DFT results

According to PBEsol, with the gap widened to HSE06's, zinc-blende gallium(III) phosphide [F-43m] (carriers: holes) has an electronic dielectric constant with a scissor shift to the HSE06 band gap of 9.4 and a total (electronic + ionic) dielectric constant with the gap shifted to that of HSE06 of 11.5.
According to PBEsol, with the gap widened to HSE06's, spinel cadmium indium oxide has an electronic dielectric constant with a scissor shift to the HSE06 band gap of 4.2 and a total (electronic + ionic) dielectric constant with the gap shifted to that of HSE06 of 10.6.